Q: What does r²SCAN give for Sc3B4Cl in P-6m2?
A: The heat of formation is -1.09 eV atom⁻¹.

Task: estimate the r²SCAN result for orthorhombic Y2NiSi3 in Fddd.
Answer: heat of formation -0.91 eV atom⁻¹

Task: estimate the r2SCAN+U result for hexagonal YMnO3 in P6_3cm.
Answer: heat of formation -3.05 eV atom⁻¹

Q: What does r2SCAN+D4 give for triclinic UVO3(AsO4)(SeO4) in P-1?
A: The heat of formation is -1.87 eV atom⁻¹.